Computed values

| Crystal | Case | Method | Remark | Result |
|---|---|---|---|---|
| (CH3)2NNH2* on Ir(111) with C5H5 preadsorbed at 1.9 nm⁻² | simulation cell of 1.61 nm² in the surface plane | RPBE//rev-vdW-DF2 | the same calculation in rev-vdW-DF2 missed its lab check on clean surfaces; the layer has a lower arrangement that the search missed | energy of adsorption (negative = exothermic) 0.06 eV |
| fluorine adatom on zinc-precovered rhodium (111) (11.9 × 10¹⁴ Zn atoms/cm²) | simulation cell of 1.01 nm² in the surface plane | rev-vdW-DF2 | this method missed its lab check on clean surfaces; the surface itself rearranges; the layer rearranges into a higher form than its reference, and a lower one may exist | energy of adsorption (negative = exothermic) -4.66 eV; adsorption energy penalty vs. the clean surface (positive = weaker binding) -0.89 eV |
| Ru(cod)(CO)3 adsorbed on Ru(0001) precovered with 1.3 cod per nm² | 1.59 nm² cell, cod: 1,5-cyclooctadiene | rev-vdW-DF2 | this method missed its lab check on clean surfaces; an adsorbed state may be short-lived | energy of adsorption (negative = exothermic) -4.14 eV |